| Formula | Symmetry | Case | Theory | Result |
|---|---|---|---|---|
| monoclinic Hg3Zn5SSe7 | Pm | neutral Va_Zn (site 4 of 5), 32-atom cell, from the pure elements | PET-MAD-S 1.6 (machine-learned potential) | defect formation energy 3.13 eV |
| tetragonal HfZrInAl | P4mm | Ge_Al, 1 in 8 | r2SCAN+rVV10 | density of states within about 0.4 eV of the Fermi level 0.600 states/eV per atom |